compound; symmetry; system; functional; remark; result
amorphous phase of In-Ga-Zn-O with 5:1:3 cation stoichiometry; -; "H atom (neighbours Ga at 1.72 Å (which has 3 O), Zn at 1.77 Å (3 O); nearest O at 2.77 and 2.86 Å) at an O vacancy holding one H (charge +1; as H on metal; the missing O was bonded to 1 Ga and 2 Zn; nearest metals Ga at 1.9 Å, Zn at 2.0 Å, Zn at 2.3 Å, In at 3.0 Å and Ga at 3.4 Å)"; HSE06 on r²SCAN geometries; "such values missed their lab check, which had only other elements; a learned potential made the glass"; "quadrupole coupling C_Q of ²H 0.062 MHz; field-gradient asymmetry η 0.35"
amorphous In-Ga-Zn oxide (In:Ga:Zn = 1:2:1); -; "In atom (neighbours O at 2.09, 2.09, 2.15, 2.18, 2.24 and 2.34 Å; nearest metal Ga at 2.96 Å; 5.2 Å from the defect) at an O vacancy (charge +1; the missing O was bonded to 1 In and 2 Ga; nearest metals Ga at 1.7 Å, In at 2.7 Å, Ga at 2.9 Å, Ga at 3.0 Å and Zn at 3.1 Å)"; r2SCAN; "a learned potential made the glass; this form is never the stable one in HSE06"; "net s spin on the atom (in its PAW sphere) 0.001 electrons; net p spin on the atom (in its PAW sphere) 0.001 electrons; net d spin on the atom (in its PAW sphere) 0.001 electrons"
zircon-type HfSiO4; -; H_O; r2SCAN; this charge state isn't settled; "distance from the H atom to its nearest neighbour, Hf (charge -2) 1.85 Å; displacement of the H atom from the lattice site (charge -2) 1.05 Å; distance from the H atom to its nearest neighbour, Si (charge -3) 1.76 Å; displacement of the H atom from the lattice site (charge -3) 1.06 Å"
a-InGaZnO4 (cooling rate 270 K/ps); -; "O atom (bonded to 2 In and 1 Ga; 1.85 Å from the defect) at an O vacancy holding two H (charge +2; as one H on metal and a hydroxyl; the missing O was bonded to 2 In and 2 Ga; nearest metals Ga at 1.8 Å, In at 2.0 Å, Ga at 2.4 Å, In at 2.6 Å and In at 3.7 Å)"; r2SCAN; "such values missed their lab check; a learned potential made the glass"; "quadrupole coupling C_Q of ¹⁷O 3.56 MHz; field-gradient asymmetry η 0.51"
amorphous phase of In-Ga-Zn-O with 4:1:1 cation stoichiometry; -; O atom (bonded to 4 In at 2.12 to 2.30 Å), defect-free, quenched sample 4; LAK on r²SCAN geometries; "such values missed their lab check; a learned potential made the glass"; quadrupole coupling C_Q of ¹⁷O -1.36 MHz
reaction Ru(cymene)(tmm)* → Ru(cyclo[C(CH(CH3)2)CHCHC(CH2)CHCH])(tmm)* + H* on Ru(0001) precovered with 5.0 H per nm²; -; 1.59 nm² cell, cymene: p-cymene, tmm: trimethylenemethane; optB88-vdW//rev-vdW-DF2; "the same calculation in rev-vdW-DF2 missed its lab check on clean surfaces' barriers; the search may have missed a lower arrangement of the layer; any barrier to entering the layer is left out"; energy of the transition state relative to the gas-phase reactant -1.25 eV
Ag; Fm-3m; free-standing 1.55 nm diameter [100] nanowire, 45 atoms per repeat, 300 K, current along the wire; PBEsol on rescaled r²SCAN geometries; not checked against measurements; "ballistic conductance 18.2 G₀; ballistic conductance per cross-sectional area 0.764 ×10¹⁵ S/m²; ratio to the bulk's ballistic conductance per area 0.878; ratio to the bulk's conductivity (at the same constant relaxation time) 0.709"
bare Co(0001); -; ordered monolayer of the thiol C11H24S (R-SH → RS* + ½ H2, R = undecyl); r²SCAN+rVV10 on rev-vdW-DF2 geometries; this kind of calculation missed its lab check; packing density with the lowest energy per molecule (out of 3.81, 4.76 and 5.44) 5.44 molecules/nm²
180° ferroelectric domain wall on (110) in tetragonal PbTiO3; -; at -1% biaxial strain across the polar axis; r²SCAN+rVV10; not checked against measurements; "wall energy 235.2 mJ/m²; barrier for the whole wall to move one step 209.8 mJ/m²; change in polarization across the wall 212.5 μC/cm²; expansion across the wall 2 pm; largest Bloch-like polar displacement in the wall 0.000 Å"
gas-phase dissociation InMe(AsH3) → In(AsH3) + CH3; -; -; PBE0-D3(BJ)//ωB97X-D3(BJ); not checked against measurements; bond dissociation energy at 0 K 2.18 eV
Ce-doped polar orthorhombic Hf0.5Zr0.5O2 (Pca2₁) with Ce on 12.5% of cation sites; -; (001) film at -2% biaxial strain, one quasi-random Hf14Zr14Ce4O64 cell, single domain, axis 1 the long one and 3 along the polarization as counted from fluorite; r²SCAN+rVV10; -; "clamped-ion piezoelectric constant e33 0.67 C/m²; internal-strain part of the piezoelectric constant e33 -1.65 C/m²; clamped-ion elastic constant C33 445 GPa"
electron-impact dissociative attachment of CH2SiH3 gas forming SiH2CH2 and H⁻; -; parent molecule: silylmethyl radical; r²SCAN-D4//ωB97X-D3(BJ); not checked against measurements; thermochemical threshold energy at 0 K 1.84 eV
gaseous Ir(CO)(PMe3)⁺; -; singlet, cation of: carbonyl(trimethylphosphine)iridium; ωB97X-D3(BJ); -; "Hirshfeld charge on the Ir atom 0.25 e; Hirshfeld charge on the carbonyl ligand 0.09 e; Hirshfeld charge on the trimethylphosphine ligand 0.66 e"
reaction Rh(CO)* → Rh* + CO* on Si-terminated MnP-type RhSi(011) (axes b < a < c); -; -; RPBE//rev-vdW-DF2; -; activation barrier from the adsorbed reactant 1.08 eV
F atom transfer from adsorbed TiF2 to the Si-terminated C54-TiSi2(111) surface, leaving TiF*; -; -; r²SCAN+rVV10//rev-vdW-DF2; the same calculation in rev-vdW-DF2 missed its lab check; activation barrier from the adsorbed reactant 0.41 eV
Si(110) surface with each topmost Si atom bonded to one H atom; -; "etch step (*Si)(*SiH)SiF2 + HF(g) + NH3(g) → (*Si)SiF3 + *SiH2 + NH3(g) (HF breaking the Si-Si chain bond, with NH3 as the proton's relay; once the site has reacted with 1 HF), 1.25 nm² cell"; transition-state theory on HSE06-D3(BJ)//r²SCAN+rVV10 with a CCSD(T) cluster correction; r2SCAN+rVV10 missed its lab check on barriers; "log10 of the rate constant of crossing the barrier in s⁻¹ (from an intermediate, 25 °C) 1.5; log10 of the rate constant of crossing the barrier in s⁻¹ (from an intermediate, 250 °C) 6.6; log10 of the rate constant of crossing the barrier in s⁻¹ (from an intermediate, 600 °C) 9.4"
Al(N(CH3)2)Cl adsorbed on Al-terminated θ-CuAl2(001); -; -; rev-vdW-DF2; -; "shortest bond from adsorbate Al to surface Al 2.59 Å; shortest bond from adsorbate N to surface Al 2.00 Å; Al-N bond length within the adsorbate 1.97 Å; C-N bond length within the adsorbate 1.49 Å; Al-Cl bond length within the adsorbate 2.15 Å"
adsorbed Pt monomer on the clean (0001) surface of beta-Si3N4; -; unreacted with the surface; rev-vdW-DF2; "the same calculation in r2SCAN+rVV10 missed its lab check; the program warned about an electronic state; the surface is metastable, as it has a lower form"; binding energy against the free atom (positive if bound) 5.53 eV
amorphous gallium zinc oxide (Ga:Zn = 1:2 in atomic ratio) with interstitial fluorine; -; at a site where it rests at charge -1 as a fluoride ion, with F bonded to Ga at 2.01 Å, Ga at 2.11 Å, Zn at 2.28 Å, Fermi level at the conduction band minimum, against ½F2; HSE06 (relaxed in HSE06); "a learned potential made the glass; not checked against measurements; one site in one model"; formation energy (charge -1) -2.84 eV
wurtzite-type Al0.67Sc0.33N(0001) capacitor with Si-terminated NiSi2(111) electrodes at zero bias; -; 8 cation planes thick, ordered alloy with zigzag chains of the rarer cation, fluorite-type NiSi2 strained to fit the film, abrupt single-domain model, polarized from bottom to top, with one N moved from the film's outermost layer into the electrode at the bottom interface, one per 83 Å², neutral cell, planes counted from the interface that the polarization points away from; r²SCAN+rVV10; "not checked against measurements; an electrode reconstructed; the defect is spread over several sites"; "mean cation Bader charge in cation plane 7 2.23 e; mean cation Bader charge in cation plane 8 2.15 e"
ZrO2 in the polar orthorhombic Pca2_1 structure with Y replacing 3.12% and Ga replacing 3.12% of the cations, charge-balanced by vacancies on 1.56% of the O sites; -; stress-free, one quasi-random Zr30YGaO63 cell; r2SCAN; -; "mean static permittivity (at fixed strain) 26.8; static permittivity along the long axis a (at fixed strain) 21.9; static permittivity along b (at fixed strain) 27.8; static permittivity along the polar axis c (at fixed strain) 30.8"
the reaction CH3CCH3* → CH3CCH2* + H* on Si-terminated NiSi2(111); -; -; r²SCAN+rVV10//rev-vdW-DF2; not checked against measurements; reaction energy (each species adsorbed separately) -0.38 eV
antipolar orthorhombic (Pbca) ZrO2 with Ca on 3.12% of the cation sites and compensating vacancies on 1.56% of the O sites; -; clamped to the polar phase's (001) plane at +3% biaxial strain, in its own lowest orientation, one quasi-random Zr31CaO63 cell; r²SCAN+rVV10; -; "effective coordination number of Ca 6.0; mean bond length of Ca 2.343 Å; effective coordination number of Zr 6.6; mean bond length of Zr 2.163 Å; effective coordination number of O 3.4; mean bond length of O 2.163 Å"
free-standing Hf0.5Zr0.5O2 slab (parent phase: monoclinic P21/c, orientation: (-101), cation layers: 6); -; Hf and Zr in alternate planes, bare; r²SCAN+rVV10; not checked against measurements; "mean bond length in cation layer 1 (counted from the surface, mean of both faces) 2.038 Å; mean bond length in cation layer 2 (counted from the surface, mean of both faces) 2.130 Å; mean bond length in cation layer 3 (counted from the surface, mean of both faces) 2.156 Å"
4H-SiC; P63mc, #186; As_Si–N_C complex, 4H polytype, charge 0, on the Si site with 4 C at 1.88 to 1.89 Å and the C site with 4 Si at 1.88 to 1.90 Å, atom: N with 3 Si at 1.73 to 1.77 Å, part of the defect; PBEsol ΔSCF on r²SCAN geometries; such values missed their lab check; core-level N 1s binding-energy shift (relative to N on C's site at charge +1) -2.36 eV
unimolecular decomposition of isolated CH2FCHF2⁺ to F and a rearranged CHF2CH2⁺ ion; -; parent molecule: 1,1,2-trifluoroethane; ωB97M-V//ωB97X-D3(BJ); not checked against measurements; dissociation energy at 0 K 0.85 eV
monoclinic (P21/c) Hf0.5Zr0.5O2; -; stress-free, one quasi-random Hf16Zr16O64 cell; r2SCAN; -; "mean static permittivity (at fixed strain) 18.8; lowest principal static permittivity (at fixed strain) 15.5; middle principal static permittivity (at fixed strain) 19.6; highest principal static permittivity (at fixed strain) 21.4"
m-HfO2; -; Ta_i, charge +2, spin 1/2, about C1 symmetry, nucleus: O with 4 Hf at 2.15 to 2.46 Å, 1 Ta at 2.39 Å and 1 O at 2.41 Å, 2.39 Å from the atom with the most spin; PBEsol on HSE06 geometries; -; "isotropic ¹⁷O hyperfine coupling a -13.0 MHz; axial ¹⁷O hyperfine coupling b (A∥ = a + 2b) -1.12 MHz; quadrupole coupling eQVzz/h of ¹⁷O -2.86 MHz; net spin on the atom (in its Voronoi cell) 0.015 electrons"
Ta on the Al site at the Σ3 (112)[1-10] symmetric tilt grain boundary of CsCl-type NiAl; -; 2.49 solute atoms per nm²; r2SCAN; -; "shortest Ta-Ni distance 2.47 Å; shortest Ta-Al distance 2.87 Å; Bader charge of the Ta solute 1.14 e; expansion normal to the boundary, relative to the clean one 0.07 Å"
SiCl2SiCl3* → SiCl3* + SiCl2* step on the Si-terminated PtSi(011) surface, indexed with b < a < c; -; -; rev-vdW-DF2; not checked against measurements; reaction energy (each species adsorbed separately) -0.57 eV
the reaction CHC* → CH* + C* on Mo(321); -; -; harmonic transition-state theory on optB88-vdW//rev-vdW-DF2; the same calculation in rev-vdW-DF2 missed its lab check on barriers; "log10 of the forward rate constant in s⁻¹ (200 °C) -0.7; log10 of the forward rate constant in s⁻¹ (300 °C) 1.8; log10 of the forward rate constant in s⁻¹ (400 °C) 3.5; log10 of the backward rate constant in s⁻¹ (300 °C, per site at unit coverages) 3.4"
amorphous phase of In-Ga-Zn-O with 3:1:1 cation stoichiometry; -; "In atom (bonded to 6 O; 3.74 Å from the defect) at an O vacancy holding one H (charge +1; as H on metal; the missing O was bonded to 2 In and 2 Zn; nearest metals Zn at 2.0 Å, In at 2.1 Å, In at 2.4 Å, Zn at 2.6 Å and Zn at 3.1 Å)"; LAK on r²SCAN geometries; "such values missed their lab check, which had only other elements; a learned potential made the glass"; quadrupole coupling C_Q of ¹¹⁵In -279 MHz